Task: estimate the transition-state theory on HSE06-D3(BJ)//r²SCAN+rVV10 result for the reaction [C7H5O2]* + MoO2Cl2 → Cl* + [C7H5O2]MoO2Cl at a full inhibitor layer of benzoic acid (bound by PhCOOH + NH2* → C7H5O2* + NH3; 4.3 per nm²), less one molecule per cell, on NH2/NH-terminated amorphous Si3N4 (4.3 NH2/nm², 4.3 NH/nm²) (1.16 nm² periodic slab, gas held at 10 Pa) (remark: not checked against measurements; from a constrained structure, not a true saddle; its edge-sharing tetrahedra may be unusually reactive; one patch of a glass that a learned potential made; the slab has a lower form; the true top may be higher; with estimated vibrations).
Answer: log10 of the net rate per site in s⁻¹, ignoring competing reactions (250 °C) -7.5, log10 of the net rate per site in s⁻¹, ignoring competing reactions (400 °C) -5.9 and log10 of the net rate per site in s⁻¹, ignoring competing reactions (550 °C) -4.9

Task: estimate the transition-state theory on rev-vdW-DF2//r²SCAN+rVV10 result for the reaction O-H* + Ti(NMe2)4 → O-Ti(NMe2)3* + HNMe2 (Ti(NMe2)4 = tetrakis(dimethylamido)titanium) at a full inhibitor layer of acetic acid (bound by AcOH + OH* → C2H3O2* + H2O; 3.4 per nm²) on amorphous SiO2 with 4.1×10¹⁴ OH/cm² (1.45 nm² periodic slab, gas held at 10 Pa) (remark: not checked against measurements; from a constrained structure, not a true saddle; one patch of a glass that a learned potential made; the slab has a lower form; with estimated vibrations).
Answer: log10 of the net rate per site in s⁻¹, ignoring competing reactions (150 °C) -11.1, log10 of the net rate per site in s⁻¹, ignoring competing reactions (250 °C) -10.0 and log10 of the net rate per site in s⁻¹, ignoring competing reactions (350 °C) -9.2

Q: What does transition-state theory on r²SCAN+rVV10 give for the reaction MoO2Cl2 → MoO2Cl* + Cl* at a full inhibitor layer of pyridine (bound by pyridine → pyridine*; 2.5 per nm²), less one molecule per cell, on bare Ru(0001) surface (1.57 nm² periodic slab, gas held at 10 Pa) (remark: not checked against measurements; an upper limit; with estimated vibrations)?
A: The log10 of the net rate per site in s⁻¹, ignoring competing reactions (250 °C) is 4.2, the log10 of the net rate per site in s⁻¹, ignoring competing reactions (400 °C) is 4.2 and the log10 of the net rate per site in s⁻¹, ignoring competing reactions (550 °C) is 4.1.

Q: What does transition-state theory on r²SCAN+rVV10 give for the reaction MoCl5 → MoCl5* (between the inhibitors) at a full inhibitor layer of iodoethane (bound by EtI → C2H4* + I* + ½ H2; 2.7 per nm²) on bare W(110) surface (1.48 nm² periodic slab, gas held at 10 Pa) (remark: not checked against measurements; from a constrained structure, not a true saddle; the adsorbed precursor is ionized, so this holds only at about one per cell; the inhibitors move aside, over an unknown barrier; the product can fall back, so it assumes a further step that takes 1 s; the top may be a constrained point on the way into the layer; with estimated vibrations)?
A: The log10 of the net rate per site in s⁻¹, ignoring competing reactions (250 °C) is 4.1, the log10 of the net rate per site in s⁻¹, ignoring competing reactions (400 °C) is 3.8 and the log10 of the net rate per site in s⁻¹, ignoring competing reactions (550 °C) is 0.8.

Q: What does transition-state theory on ωB97M-V//r²SCAN+rVV10 give for the reaction C3H9Si* + H2 → C3H10Si + H* at a full inhibitor layer of (diethylamino)trimethylsilane (bound by SiMe3(NEt2) + H* → SiC3H9* + C4H11N; 2.7 per nm²) on amorphous Al2O3 with 7.2×10¹⁴ OH/cm² (1.11 nm² periodic slab, gas held at 10 Pa) (remark: r2SCAN+rVV10 missed its lab check on layers' densities and losses; one patch of a glass that a learned potential made; the slab has a lower form; with estimated vibrations)?
A: The log10 of the net rate per site in s⁻¹, ignoring competing reactions (150 °C) is -25.4, the log10 of the net rate per site in s⁻¹, ignoring competing reactions (250 °C) is -20.0, the log10 of the net rate per site in s⁻¹, ignoring competing reactions (350 °C) is -16.4 and the log10 of the net rate per site in s⁻¹, ignoring competing reactions (450 °C) is -13.8.

Task: estimate the transition-state theory on r²SCAN+rVV10 result for the reaction O-H* + Hf(MeCp)2Me2 → O-Hf(MeCp)2Me* + CH4 (Hf(MeCp)2Me2 = dimethylbis(methylcyclopentadienyl)hafnium) at a full inhibitor layer of acetic acid (bound by AcOH + OH* → C2H3O2* + H2O; 6.7 per nm²), less one molecule per cell, on amorphous HfO2 with 6.7×10¹⁴ OH/cm² (1.19 nm² periodic slab, gas held at 10 Pa) (remark: not checked against measurements; a surface atom is drawn up, over an unknown barrier; an unconfirmed saddle; one patch of a glass that a learned potential made; with estimated vibrations).
Answer: log10 of the net rate per site in s⁻¹, ignoring competing reactions (150 °C) -9.8, log10 of the net rate per site in s⁻¹, ignoring competing reactions (250 °C) -8.4 and log10 of the net rate per site in s⁻¹, ignoring competing reactions (350 °C) -7.4

Q: What does transition-state theory on optB88-vdW//r²SCAN+rVV10 give for the reaction MoO2Cl2 → MoO2Cl2* (between the inhibitors) at a full inhibitor layer of butylamine (bound by BuNH2 → C4H10N* + ½ H2; 5.9 per nm²), less one molecule per cell, on bare Mo(110) surface (1.54 nm² periodic slab, gas held at 10 Pa) (remark: not checked against measurements; from a constrained structure, not a true saddle; the adsorbed precursor is ionized, so this holds only at about one per cell; the inhibitors move aside, over an unknown barrier; the top may be a constrained point on the way into the layer; with estimated vibrations)?
A: The log10 of the net rate per site in s⁻¹, ignoring competing reactions (250 °C) is -4.8, the log10 of the net rate per site in s⁻¹, ignoring competing reactions (400 °C) is -3.9 and the log10 of the net rate per site in s⁻¹, ignoring competing reactions (550 °C) is -3.2.